Relaxed structures from a DFT study of the reaction SbH3(g) → SbH2* + H* (dissociative adsorption) at the two atoms of the upper terrace's last dimer (bare Si and bare Si) on clean Si(001)-2×1 with rebonded SB steps

They can include metastable forms and reference structures, such as a clean host or a free molecule. Learned potentials proposed many of the starting structures, and made any amorphous part.

A slab (H67SbSi204), relaxed in r2SCAN+rVV10 with the first 128 atoms held:
272
Lattice="15.3748 0 0 0 30.7495 0 0 0 25" pbc="T T F"
H 1.922 0.789 6
H 5.766 0.789 6
H 9.609 0.789 6
H 13.453 0.789 6
H 1.922 3.055 6
H 5.766 3.055 6
H 9.609 3.055 6
H 13.453 3.055 6
H 1.922 4.633 6
H 5.766 4.633 6
H 9.609 4.633 6
H 13.453 4.633 6
H 1.922 6.899 6
H 5.766 6.899 6
H 9.609 6.899 6
H 13.453 6.899 6
H 1.922 8.476 6
H 5.766 8.476 6
H 9.609 8.476 6
H 13.453 8.476 6
H 1.922 10.742 6
H 5.766 10.742 6
H 9.609 10.742 6
H 13.453 10.742 6
H 1.922 12.32 6
H 5.766 12.32 6
H 9.609 12.32 6
H 13.453 12.32 6
H 1.922 14.586 6
H 5.766 14.586 6
H 9.609 14.586 6
H 13.453 14.586 6
H 1.922 16.164 6
H 5.766 16.164 6
H 9.609 16.164 6
H 13.453 16.164 6
H 1.922 18.43 6
H 5.766 18.43 6
H 9.609 18.43 6
H 13.453 18.43 6
H 1.922 20.007 6
H 5.766 20.007 6
H 9.609 20.007 6
H 13.453 20.007 6
H 1.922 22.273 6
H 5.766 22.273 6
H 9.609 22.273 6
H 13.453 22.273 6
H 1.922 23.851 6
H 5.766 23.851 6
H 9.609 23.851 6
H 13.453 23.851 6
H 1.922 26.117 6
H 5.766 26.117 6
H 9.609 26.117 6
H 13.453 26.117 6
H 1.922 27.695 6
H 5.766 27.695 6
H 9.609 27.695 6
H 13.453 27.695 6
H 1.922 29.961 6
H 5.766 29.961 6
H 9.609 29.961 6
H 13.453 29.961 6
Si 1.922 1.922 6.968
Si 5.766 1.922 6.968
Si 9.609 1.922 6.968
Si 13.453 1.922 6.968
Si 1.922 5.766 6.968
Si 5.766 5.766 6.968
Si 9.609 5.766 6.968
Si 13.453 5.766 6.968
Si 1.922 9.609 6.968
Si 5.766 9.609 6.968
Si 9.609 9.609 6.968
Si 13.453 9.609 6.968
Si 1.922 13.453 6.968
Si 5.766 13.453 6.968
Si 9.609 13.453 6.968
Si 13.453 13.453 6.968
Si 1.922 17.297 6.968
Si 5.766 17.297 6.968
Si 9.609 17.297 6.968
Si 13.453 17.297 6.968
Si 1.922 21.14 6.968
Si 5.766 21.14 6.968
Si 9.609 21.14 6.968
Si 13.453 21.14 6.968
Si 1.922 24.984 6.968
Si 5.766 24.984 6.968
Si 9.609 24.984 6.968
Si 13.453 24.984 6.968
Si 1.922 28.828 6.968
Si 5.766 28.828 6.968
Si 9.609 28.828 6.968
Si 13.453 28.828 6.968
Si 0 1.922 8.327
Si 3.844 1.922 8.327
Si 7.687 1.922 8.327
Si 11.531 1.922 8.327
Si 0 5.766 8.327
Si 3.844 5.766 8.327
Si 7.687 5.766 8.327
Si 11.531 5.766 8.327
Si 0 9.609 8.327
Si 3.844 9.609 8.327
Si 7.687 9.609 8.327
Si 11.531 9.609 8.327
Si 0 13.453 8.327
Si 3.844 13.453 8.327
Si 7.687 13.453 8.327
Si 11.531 13.453 8.327
Si 0 17.297 8.327
Si 3.844 17.297 8.327
Si 7.687 17.297 8.327
Si 11.531 17.297 8.327
Si 0 21.14 8.327
Si 3.844 21.14 8.327
Si 7.687 21.14 8.327
Si 11.531 21.14 8.327
Si 0 24.984 8.327
Si 3.844 24.984 8.327
Si 7.687 24.984 8.327
Si 11.531 24.984 8.327
Si 0 28.828 8.327
Si 3.844 28.828 8.327
Si 7.687 28.828 8.327
Si 11.531 28.828 8.327
Si -0.001 3.834 9.616
Si 7.687 3.834 9.616
Si 3.842 3.854 9.615
Si 11.53 3.854 9.615
Si 0 11.53 9.619
Si 3.882 11.516 9.619
Si 7.68 11.525 9.611
Si 11.563 11.515 9.629
Si 0.013 26.907 9.618
Si 3.892 26.922 9.619
Si 7.701 26.907 9.618
Si 11.578 26.922 9.619
Si 3.852 15.376 9.672
Si 7.653 15.374 9.666
Si 11.552 15.38 9.664
Si 15.345 15.377 9.669
Si 3.874 19.219 9.718
Si 7.66 19.217 9.712
Si 11.564 19.217 9.718
Si 15.343 19.217 9.711
Si 3.85 23.061 9.674
Si 7.648 23.063 9.669
Si 11.536 23.059 9.676
Si 15.337 23.062 9.673
Si 3.84 7.71 9.782
Si 7.689 7.706 9.797
Si 11.533 7.708 9.781
Si 15.37 7.707 9.8
Si 3.84 30.736 9.793
Si 7.685 30.723 9.783
Si 11.528 30.736 9.793
Si 15.373 30.724 9.783
Si 1.921 3.845 10.939
Si 5.764 3.843 10.938
Si 9.609 3.842 10.939
Si 13.451 3.845 10.939
Si 1.946 11.494 10.884
Si 9.607 11.475 10.884
Si 9.603 15.362 10.939
Si 1.955 26.946 10.886
Si 9.643 26.933 10.888
Si 5.795 11.572 10.973
Si 13.48 11.57 10.981
Si 1.908 15.358 10.963
Si 1.916 19.218 11.013
Si 9.608 19.203 11.015
Si 1.903 23.079 10.965
Si 9.585 23.068 10.963
Si 5.805 26.866 10.972
Si 13.49 26.864 10.971
Si 5.749 15.409 11.073
Si 13.444 15.419 11.074
Si 5.745 23.028 11.079
Si 13.432 23.022 11.083
Si 1.923 7.739 11.23
Si 5.758 7.747 11.226
Si 9.619 7.733 11.227
Si 13.441 7.76 11.238
Si 5.772 19.22 11.185
Si 13.458 19.214 11.189
Si 1.911 30.702 11.228
Si 5.768 30.687 11.227
Si 9.599 30.698 11.228
Si 13.456 30.687 11.226
Si 9.623 13.387 12.147
Si 1.923 13.389 12.203
Si 1.927 25.05 12.203
Si 9.617 25.037 12.207
Si 13.408 13.465 12.346
Si 9.604 17.25 12.308
Si 1.9 17.265 12.316
Si 1.901 21.17 12.315
Si 9.59 21.157 12.315
Si 5.74 13.459 12.36
Si 5.736 24.983 12.361
Si 13.424 24.981 12.358
Si 1.813 2.011 12.457
Si 5.866 2.003 12.454
Si 9.501 2.007 12.457
Si 13.554 2.002 12.453
Si 2.029 5.68 12.457
Si 5.656 5.684 12.455
Si 9.719 5.676 12.458
Si 13.343 5.687 12.456
Si 2.006 9.8 12.534
Si 9.73 9.786 12.541
Si 2 28.645 12.538
Si 9.688 28.638 12.54
Si 5.66 9.809 12.554
Si 13.335 9.822 12.58
Si 5.77 17.252 12.553
Si 13.453 17.254 12.569
Si 5.774 21.184 12.56
Si 13.462 21.176 12.563
Si 5.663 28.626 12.554
Si 13.351 28.625 12.552
Si 3.841 2.902 13.192
Si 11.529 2.899 13.192
Si 7.686 4.788 13.187
Si 15.371 4.79 13.187
Si 7.71 10.673 13.306
Si 15.366 10.704 13.346
Si 7.683 27.73 13.349
Si 15.37 27.732 13.348
Si 7.752 13.144 13.537
Si 3.804 12.936 13.611
Si 11.445 13.061 13.575
Si 0.024 13.161 13.561
Si 0.039 25.277 13.572
Si 7.729 25.275 13.573
Si 3.802 25.506 13.615
Si 11.49 25.477 13.618
Si 0.101 17.102 13.839
Si 3.742 17.125 13.802
Si 7.795 17.1 13.815
Si 11.414 17.114 13.804
Si 11.425 21.249 13.798
Si 0.106 21.334 13.839
Si 3.743 21.315 13.801
Si 7.791 21.381 13.836
Si 7.682 2.56 13.899
Si 15.369 2.561 13.901
Si 3.844 5.131 13.907
Si 11.532 5.127 13.907
Si 3.815 10.449 13.989
Si 11.502 10.531 14.004
Si 3.814 27.996 13.985
Si 11.503 27.979 13.98
Si 2.874 14.944 14.41
Si 2.871 23.495 14.408
Si 10.584 23.453 14.421
Si 2.909 19.22 14.546
Si 8.514 19.233 14.608
Si 0.687 19.218 14.811
Si 10.74 19.187 14.778
Si 8.441 15.01 14.934
Si 10.857 15.001 14.903
Si 0.649 15.019 15.012
Si 0.649 23.416 15.026
Si 8.357 23.429 15.04
H 7.924 15.004 16.334
H 13.39 15.052 16.683
Sb 11.798 14.933 17.326
H 11.69 16.64 17.463

A slab (H67SbSi204), relaxed in r2SCAN+rVV10 with the first 128 atoms held:
272
Lattice="15.3748 0 0 0 30.7495 0 0 0 25" pbc="T T F"
H 1.922 0.789 6
H 5.766 0.789 6
H 9.609 0.789 6
H 13.453 0.789 6
H 1.922 3.055 6
H 5.766 3.055 6
H 9.609 3.055 6
H 13.453 3.055 6
H 1.922 4.633 6
H 5.766 4.633 6
H 9.609 4.633 6
H 13.453 4.633 6
H 1.922 6.899 6
H 5.766 6.899 6
H 9.609 6.899 6
H 13.453 6.899 6
H 1.922 8.476 6
H 5.766 8.476 6
H 9.609 8.476 6
H 13.453 8.476 6
H 1.922 10.742 6
H 5.766 10.742 6
H 9.609 10.742 6
H 13.453 10.742 6
H 1.922 12.32 6
H 5.766 12.32 6
H 9.609 12.32 6
H 13.453 12.32 6
H 1.922 14.586 6
H 5.766 14.586 6
H 9.609 14.586 6
H 13.453 14.586 6
H 1.922 16.164 6
H 5.766 16.164 6
H 9.609 16.164 6
H 13.453 16.164 6
H 1.922 18.43 6
H 5.766 18.43 6
H 9.609 18.43 6
H 13.453 18.43 6
H 1.922 20.007 6
H 5.766 20.007 6
H 9.609 20.007 6
H 13.453 20.007 6
H 1.922 22.273 6
H 5.766 22.273 6
H 9.609 22.273 6
H 13.453 22.273 6
H 1.922 23.851 6
H 5.766 23.851 6
H 9.609 23.851 6
H 13.453 23.851 6
H 1.922 26.117 6
H 5.766 26.117 6
H 9.609 26.117 6
H 13.453 26.117 6
H 1.922 27.695 6
H 5.766 27.695 6
H 9.609 27.695 6
H 13.453 27.695 6
H 1.922 29.961 6
H 5.766 29.961 6
H 9.609 29.961 6
H 13.453 29.961 6
Si 1.922 1.922 6.968
Si 5.766 1.922 6.968
Si 9.609 1.922 6.968
Si 13.453 1.922 6.968
Si 1.922 5.766 6.968
Si 5.766 5.766 6.968
Si 9.609 5.766 6.968
Si 13.453 5.766 6.968
Si 1.922 9.609 6.968
Si 5.766 9.609 6.968
Si 9.609 9.609 6.968
Si 13.453 9.609 6.968
Si 1.922 13.453 6.968
Si 5.766 13.453 6.968
Si 9.609 13.453 6.968
Si 13.453 13.453 6.968
Si 1.922 17.297 6.968
Si 5.766 17.297 6.968
Si 9.609 17.297 6.968
Si 13.453 17.297 6.968
Si 1.922 21.14 6.968
Si 5.766 21.14 6.968
Si 9.609 21.14 6.968
Si 13.453 21.14 6.968
Si 1.922 24.984 6.968
Si 5.766 24.984 6.968
Si 9.609 24.984 6.968
Si 13.453 24.984 6.968
Si 1.922 28.828 6.968
Si 5.766 28.828 6.968
Si 9.609 28.828 6.968
Si 13.453 28.828 6.968
Si 0 1.922 8.327
Si 3.844 1.922 8.327
Si 7.687 1.922 8.327
Si 11.531 1.922 8.327
Si 0 5.766 8.327
Si 3.844 5.766 8.327
Si 7.687 5.766 8.327
Si 11.531 5.766 8.327
Si 0 9.609 8.327
Si 3.844 9.609 8.327
Si 7.687 9.609 8.327
Si 11.531 9.609 8.327
Si 0 13.453 8.327
Si 3.844 13.453 8.327
Si 7.687 13.453 8.327
Si 11.531 13.453 8.327
Si 0 17.297 8.327
Si 3.844 17.297 8.327
Si 7.687 17.297 8.327
Si 11.531 17.297 8.327
Si 0 21.14 8.327
Si 3.844 21.14 8.327
Si 7.687 21.14 8.327
Si 11.531 21.14 8.327
Si 0 24.984 8.327
Si 3.844 24.984 8.327
Si 7.687 24.984 8.327
Si 11.531 24.984 8.327
Si 0 28.828 8.327
Si 3.844 28.828 8.327
Si 7.687 28.828 8.327
Si 11.531 28.828 8.327
Si -0.001 3.834 9.616
Si 7.687 3.834 9.616
Si 3.842 3.854 9.615
Si 11.53 3.854 9.615
Si 3.876 11.515 9.615
Si 7.676 11.524 9.609
Si 11.557 11.516 9.634
Si 15.367 11.53 9.621
Si 0.013 26.907 9.618
Si 3.891 26.923 9.618
Si 7.701 26.907 9.618
Si 11.578 26.923 9.619
Si 3.858 15.377 9.673
Si 7.669 15.376 9.675
Si 11.559 15.379 9.666
Si 15.349 15.377 9.669
Si 3.868 19.221 9.712
Si 7.656 19.218 9.71
Si 11.562 19.218 9.719
Si 15.337 19.216 9.714
Si 3.853 23.06 9.675
Si 7.652 23.063 9.671
Si 11.539 23.06 9.674
Si 15.34 23.063 9.67
Si 3.838 7.708 9.779
Si 7.69 7.705 9.796
Si 11.536 7.707 9.779
Si 15.37 7.707 9.8
Si 3.84 30.736 9.793
Si 7.685 30.723 9.784
Si 11.528 30.736 9.792
Si 15.372 30.723 9.783
Si 1.921 3.844 10.939
Si 5.764 3.842 10.938
Si 9.609 3.84 10.938
Si 13.452 3.844 10.939
Si 1.941 11.489 10.88
Si 9.596 11.473 10.888
Si 1.955 26.945 10.886
Si 9.642 26.941 10.889
Si 5.786 11.567 10.964
Si 13.474 11.572 10.988
Si 1.913 15.357 10.963
Si 9.621 15.365 10.958
Si 1.914 19.218 11.012
Si 9.604 19.212 11.015
Si 1.905 23.08 10.963
Si 9.591 23.073 10.964
Si 5.804 26.867 10.97
Si 13.49 26.866 10.971
Si 5.759 15.408 11.075
Si 13.451 15.416 11.076
Si 5.749 23.026 11.082
Si 13.436 23.024 11.078
Si 1.923 7.739 11.23
Si 5.756 7.742 11.22
Si 9.624 7.727 11.223
Si 13.442 7.759 11.24
Si 5.761 19.227 11.174
Si 13.451 19.208 11.197
Si 1.911 30.701 11.227
Si 5.768 30.686 11.226
Si 9.6 30.698 11.228
Si 13.455 30.685 11.226
Si 1.921 13.385 12.197
Si 9.641 13.383 12.164
Si 1.925 25.049 12.203
Si 9.616 25.044 12.203
Si 1.9 17.266 12.316
Si 9.633 17.266 12.321
Si 1.9 21.17 12.311
Si 9.591 21.166 12.314
Si 5.731 13.451 12.352
Si 13.396 13.466 12.355
Si 5.734 24.985 12.358
Si 13.423 24.982 12.355
Si 1.814 2.008 12.456
Si 5.866 2.001 12.453
Si 9.502 2.006 12.456
Si 13.554 2 12.452
Si 2.029 5.68 12.457
Si 5.656 5.683 12.454
Si 9.721 5.673 12.457
Si 13.344 5.687 12.456
Si 2.011 9.8 12.534
Si 5.652 9.801 12.54
Si 9.745 9.773 12.536
Si 5.759 17.265 12.54
Si 1.999 28.643 12.538
Si 9.691 28.641 12.541
Si 13.345 9.82 12.584
Si 13.441 17.244 12.581
Si 5.776 21.18 12.563
Si 13.464 21.179 12.556
Si 5.661 28.625 12.553
Si 13.347 28.624 12.555
Si 3.841 2.901 13.191
Si 11.53 2.898 13.192
Si 7.686 4.788 13.184
Si 15.372 4.789 13.186
Si 7.715 10.627 13.287
Si 7.683 27.734 13.345
Si 15.368 27.731 13.346
Si 15.372 10.703 13.352
Si 7.739 13.084 13.516
Si 3.799 12.928 13.607
Si 11.443 13.1 13.616
Si 0.023 13.162 13.556
Si 0.036 25.278 13.572
Si 7.726 25.277 13.569
Si 3.801 25.509 13.614
Si 11.489 25.486 13.615
Si 0.1 17.097 13.837
Si 3.743 17.13 13.804
Si 7.794 17.218 13.776
Si 0.106 21.339 13.836
Si 3.742 21.317 13.796
Si 7.797 21.335 13.84
Si 11.433 21.275 13.796
Si 7.682 2.561 13.897
Si 15.369 2.56 13.897
Si 3.844 5.129 13.905
Si 11.534 5.125 13.907
Si 11.426 17 13.858
Si 3.82 10.439 13.996
Si 11.512 10.56 13.979
Si 3.813 27.998 13.988
Si 11.503 27.987 13.992
Si 2.877 14.944 14.406
Si 2.87 23.499 14.404
Si 10.572 23.463 14.408
Si 10.65 19.145 14.546
Si 2.913 19.225 14.552
Si 8.596 15.049 14.669
Si 0.691 19.218 14.794
Si 8.422 19.246 14.84
Si 0.656 15.017 15.009
Si 0.647 23.418 15.031
Si 8.346 23.412 15.011
Si 10.941 14.968 15.148
Sb 7.713 15.112 17.141
H 6.051 15.155 17.495
H 8.167 13.814 18.123
H 8.23 16.395 18.11

A slab (H67SbSi204), relaxed in r2SCAN+rVV10 with the first 128 atoms held:
272
Lattice="15.3748 0 0 0 30.7495 0 0 0 25" pbc="T T F"
H 1.922 0.789 6
H 5.766 0.789 6
H 9.609 0.789 6
H 13.453 0.789 6
H 1.922 3.055 6
H 5.766 3.055 6
H 9.609 3.055 6
H 13.453 3.055 6
H 1.922 4.633 6
H 5.766 4.633 6
H 9.609 4.633 6
H 13.453 4.633 6
H 1.922 6.899 6
H 5.766 6.899 6
H 9.609 6.899 6
H 13.453 6.899 6
H 1.922 8.476 6
H 5.766 8.476 6
H 9.609 8.476 6
H 13.453 8.476 6
H 1.922 10.742 6
H 5.766 10.742 6
H 9.609 10.742 6
H 13.453 10.742 6
H 1.922 12.32 6
H 5.766 12.32 6
H 9.609 12.32 6
H 13.453 12.32 6
H 1.922 14.586 6
H 5.766 14.586 6
H 9.609 14.586 6
H 13.453 14.586 6
H 1.922 16.164 6
H 5.766 16.164 6
H 9.609 16.164 6
H 13.453 16.164 6
H 1.922 18.43 6
H 5.766 18.43 6
H 9.609 18.43 6
H 13.453 18.43 6
H 1.922 20.007 6
H 5.766 20.007 6
H 9.609 20.007 6
H 13.453 20.007 6
H 1.922 22.273 6
H 5.766 22.273 6
H 9.609 22.273 6
H 13.453 22.273 6
H 1.922 23.851 6
H 5.766 23.851 6
H 9.609 23.851 6
H 13.453 23.851 6
H 1.922 26.117 6
H 5.766 26.117 6
H 9.609 26.117 6
H 13.453 26.117 6
H 1.922 27.695 6
H 5.766 27.695 6
H 9.609 27.695 6
H 13.453 27.695 6
H 1.922 29.961 6
H 5.766 29.961 6
H 9.609 29.961 6
H 13.453 29.961 6
Si 1.922 1.922 6.968
Si 5.766 1.922 6.968
Si 9.609 1.922 6.968
Si 13.453 1.922 6.968
Si 1.922 5.766 6.968
Si 5.766 5.766 6.968
Si 9.609 5.766 6.968
Si 13.453 5.766 6.968
Si 1.922 9.609 6.968
Si 5.766 9.609 6.968
Si 9.609 9.609 6.968
Si 13.453 9.609 6.968
Si 1.922 13.453 6.968
Si 5.766 13.453 6.968
Si 9.609 13.453 6.968
Si 13.453 13.453 6.968
Si 1.922 17.297 6.968
Si 5.766 17.297 6.968
Si 9.609 17.297 6.968
Si 13.453 17.297 6.968
Si 1.922 21.14 6.968
Si 5.766 21.14 6.968
Si 9.609 21.14 6.968
Si 13.453 21.14 6.968
Si 1.922 24.984 6.968
Si 5.766 24.984 6.968
Si 9.609 24.984 6.968
Si 13.453 24.984 6.968
Si 1.922 28.828 6.968
Si 5.766 28.828 6.968
Si 9.609 28.828 6.968
Si 13.453 28.828 6.968
Si 0 1.922 8.327
Si 3.844 1.922 8.327
Si 7.687 1.922 8.327
Si 11.531 1.922 8.327
Si 0 5.766 8.327
Si 3.844 5.766 8.327
Si 7.687 5.766 8.327
Si 11.531 5.766 8.327
Si 0 9.609 8.327
Si 3.844 9.609 8.327
Si 7.687 9.609 8.327
Si 11.531 9.609 8.327
Si 0 13.453 8.327
Si 3.844 13.453 8.327
Si 7.687 13.453 8.327
Si 11.531 13.453 8.327
Si 0 17.297 8.327
Si 3.844 17.297 8.327
Si 7.687 17.297 8.327
Si 11.531 17.297 8.327
Si 0 21.14 8.327
Si 3.844 21.14 8.327
Si 7.687 21.14 8.327
Si 11.531 21.14 8.327
Si 0 24.984 8.327
Si 3.844 24.984 8.327
Si 7.687 24.984 8.327
Si 11.531 24.984 8.327
Si 0 28.828 8.327
Si 3.844 28.828 8.327
Si 7.687 28.828 8.327
Si 11.531 28.828 8.327
Si -0.001 3.834 9.616
Si 7.686 3.834 9.615
Si 3.842 3.854 9.614
Si 11.529 3.854 9.615
Si 0.002 11.529 9.617
Si 3.882 11.514 9.617
Si 7.693 11.527 9.62
Si 11.558 11.515 9.627
Si 0.013 26.908 9.618
Si 3.89 26.923 9.618
Si 7.7 26.907 9.619
Si 11.578 26.922 9.619
Si 3.858 15.377 9.675
Si 7.663 15.375 9.672
Si 11.551 15.377 9.664
Si 15.342 15.375 9.672
Si 3.87 19.22 9.714
Si 7.653 19.219 9.711
Si 11.56 19.219 9.719
Si 15.342 19.219 9.711
Si 3.853 23.06 9.675
Si 7.651 23.063 9.671
Si 11.542 23.061 9.672
Si 15.341 23.063 9.671
Si 3.839 7.708 9.78
Si 7.687 7.704 9.795
Si 11.529 7.708 9.781
Si 15.373 7.704 9.794
Si 3.84 30.736 9.793
Si 7.685 30.724 9.784
Si 11.527 30.736 9.793
Si 15.372 30.724 9.783
Si 1.921 3.844 10.939
Si 5.764 3.843 10.938
Si 9.608 3.841 10.939
Si 13.451 3.843 10.938
Si 1.945 11.49 10.883
Si 9.619 11.502 10.908
Si 1.954 26.945 10.886
Si 9.643 26.943 10.887
Si 5.793 11.567 10.966
Si 13.479 11.569 10.971
Si 1.909 15.36 10.962
Si 9.614 15.354 10.95
Si 1.915 19.219 11.011
Si 9.601 19.22 11.014
Si 1.906 23.08 10.965
Si 9.594 23.078 10.958
Si 5.801 26.869 10.97
Si 13.491 26.868 10.971
Si 5.758 15.411 11.082
Si 13.437 15.411 11.082
Si 5.749 23.027 11.084
Si 13.437 23.027 11.079
Si 1.923 7.734 11.227
Si 5.755 7.745 11.222
Si 9.614 7.732 11.228
Si 13.445 7.748 11.227
Si 5.762 19.226 11.18
Si 13.456 19.219 11.188
Si 1.911 30.702 11.227
Si 5.767 30.686 11.226
Si 9.598 30.698 11.229
Si 13.454 30.686 11.226
Si 1.921 13.387 12.194
Si 9.629 13.411 12.222
Si 9.609 25.047 12.205
Si 1.926 25.05 12.204
Si 1.902 17.269 12.313
Si 9.607 17.254 12.303
Si 1.902 21.17 12.315
Si 9.582 21.177 12.309
Si 5.728 13.449 12.354
Si 13.423 13.451 12.359
Si 5.732 24.988 12.357
Si 13.422 24.985 12.357
Si 1.813 2.01 12.456
Si 5.866 2.002 12.453
Si 9.499 2.007 12.457
Si 13.552 2.002 12.453
Si 2.029 5.677 12.457
Si 5.656 5.684 12.454
Si 9.718 5.675 12.457
Si 13.343 5.684 12.455
Si 2.007 9.792 12.536
Si 5.656 9.805 12.543
Si 9.699 9.784 12.544
Si 1.999 28.645 12.538
Si 9.686 28.64 12.539
Si 13.35 9.809 12.554
Si 5.768 17.266 12.553
Si 13.466 17.256 12.565
Si 5.779 21.181 12.565
Si 13.461 21.184 12.56
Si 5.66 28.626 12.553
Si 13.346 28.626 12.554
Si 3.841 2.902 13.192
Si 11.528 2.9 13.192
Si 7.685 4.788 13.186
Si 15.371 4.789 13.188
Si 15.373 10.704 13.342
Si 7.679 27.73 13.35
Si 15.368 27.734 13.346
Si 7.685 10.645 13.375
Si 3.791 12.934 13.602
Si 11.492 12.932 13.611
Si 7.718 13.121 13.558
Si 0.041 13.161 13.57
Si 0.037 25.279 13.571
Si 7.719 25.28 13.573
Si 3.8 25.506 13.614
Si 11.49 25.506 13.613
Si 0.111 17.088 13.84
Si 3.741 17.125 13.799
Si 11.437 17.14 13.815
Si 7.8 17.195 13.808
Si 0.105 21.342 13.837
Si 3.744 21.31 13.799
Si 7.8 21.327 13.845
Si 11.427 21.328 13.796
Si 7.681 2.56 13.901
Si 15.369 2.56 13.899
Si 3.844 5.13 13.907
Si 11.532 5.129 13.908
Si 3.817 10.445 13.979
Si 11.514 10.445 13.985
Si 3.812 27.997 13.986
Si 11.5 27.996 13.99
Si 2.875 14.943 14.416
Si 10.642 14.97 14.446
Si 2.876 23.492 14.409
Si 10.546 23.501 14.4
Si 10.562 19.237 14.532
Si 2.923 19.218 14.564
Si 8.391 15.067 14.794
Si 0.699 19.216 14.779
Si 8.347 19.245 14.94
Si 0.649 15.012 15.049
Si 0.653 23.419 15.025
Si 8.325 23.416 15.035
H 5.113 14.539 16.223
H 7.507 15.151 16.392
H 5.737 16.873 16.467
Sb 5.951 15.456 17.41
